DFT results

formula & case & theory & remark & ¹⁷O quadrupole coupling C_Q (eQV_zz/h) [MHz] & electric field gradient asymmetry parameter \\
\hline
amorphous InGaZnO$_{4}$ with a low mass density of 5.53 g cm⁻³ & O atom (bonded to 1 In and 2 Ga; 2.77 Å from the defect) at an O vacancy holding one H (charge -1; as H on metal; the missing O was bonded to 1 Ga and 2 Zn; nearest metals Ga at 1.8 Å, Zn at 2.1 Å, Zn at 2.6 Å, In at 2.9 Å and Ga at 3.1 Å) & r2SCAN & such values missed their lab check; a learned potential made the glass; the structure isn't a minimum in HSE06; it may ionize in a larger cell; metals trap two of the electrons, and in HSE06 such forms are almost never as stable as charge +1; includes a lasting rearrangement of the glass & 4.89 & 0.47 \\